Calculated properties

At the HSE06 hybrid DFT level, Ba₈Ru₇O₂₄ (R3̄m) shows a calculated band gap of 1.56 eV.
At the r2SCAN meta-GGA level, PdSe (palladium(II) selenide) (P4₂/m) shows a calculated band gap of 0.00 eV. As measured, it has a band gap of 0.2 eV (B34, polycrystal, thermal gap, n-type).
At the G0W0 with spin-orbit coupling level, LaBiAl₂O₆ (R3) shows a calculated band gap of 4.57 eV.
At the r2SCAN meta-GGA level, Cu₉Ta₈O₂₄ (C2/m) shows a calculated band gap of 0.00 eV.
According to G0W0 with spin-orbit coupling, Tl4SeCl2 (I-42d) has a calculated band gap of 1.89 eV.
At the r2SCAN meta-GGA level, Zr₂O₃S (P2₁) shows a calculated band gap of 3.31 eV.
At the HSE06 hybrid DFT level, Ba₃Si₂Te₂ (P2/c) shows a calculated band gap of 1.52 eV.
At the rev-vdW-DF2 level, NiRhAs (P4/nmm) shows a calculated band gap of 0.00 eV.
At the HSE06 hybrid DFT level, CsCdAl₃Sn₂Ge₆Te₄ (R3̄m) shows a calculated band gap of 0.94 eV.
At the r2SCAN meta-GGA level, RbBa₁₁Th₄Au₂₄Zn₈ (P6/mmm) shows a calculated band gap of 0.00 eV.
At the r2SCAN meta-GGA level, Li6ZnO4 (Cmcm) shows a calculated band gap of 3.88 eV.
At the r²SCANh level, LiBa3LaSi2N6 (Cc) shows a calculated band gap of 2.45 eV.
At the HSE06 hybrid DFT level, V₅O₈(PO₄)₃ (P4̄) shows a calculated band gap of 3.36 eV.
According to HSE06 hybrid DFT, GaTi₄Ge₂SbO₁₆ (Pmma) has a calculated band gap of 2.95 eV.
At the HSE06 hybrid DFT level, NaHg2GaSe4 (I-4) shows a calculated band gap of 1.17 eV.
According to r2SCAN meta-GGA, MoAlGe (Cmcm) has a calculated band gap of 0.00 eV.